DFT results

TaW<sub>3</sub>Si<sub>8</sub> (No. 69), As dopant on a Si site (next to 5 Si and 5 W), 1 in 16 by PBE → average DOS within approximately ±0.4 eV of the Fermi level 0.221 states/eV per atom
TiSiC2 (P3m1), (11-20) surface, 6.5 Å film by PBEsol → nearest-neighbor distance averaged over all atoms 1.866 angstrom, film thickness t from the outermost nuclear positions 5.096 angstrom, closest atom–atom distance 1.795 angstrom
InGaSSe (No. 160), sheet, 2 layers by rSCAN → conduction-band effective mass 0.18 mₑ
NiClI (No. 160) by PET-OMat-S+D3(BJ) (machine-learned potential) → elastic modulus C<sub>44</sub> 11.96 GPa, isotropic Poisson ratio (VRH) 0.286
CrFeO3 (R-3), Cd substituting for Fe, 1 in 8 by r2SCAN → unit-cell edge length a 5.033 angstrom, unit cell dimension c 13.67 angstrom, average nearest-neighbor distance at the 3-coordinate dopant site 2.115 angstrom, volumetric strain based on volume per atom 1.600 %
α-tin(111), 11.3 Å film, hydrogen-capped by PBEsol (remark: doubtful: the gap is so narrow that the bands may be crossed or inverted) → calculated energy band gap 0.1 eV; vs measured: bulk Sn (α (gray tin), Fd-3m): band gap = 0.0 eV (zero-gap)
GaAlN<sub>2</sub>(010) (No. 26), 5.5 Å film by r2SCAN (remark: doubtful: it includes the strain energy of another functional's geometry) → surface energy per unit area 1.7 J/m²
CuGaIBr<sub>3</sub> (No. 8) by LDA (remark: doubtful: it includes the strain energy of another functional's geometry) → E<sub>form</sub> -0.8 eV/atom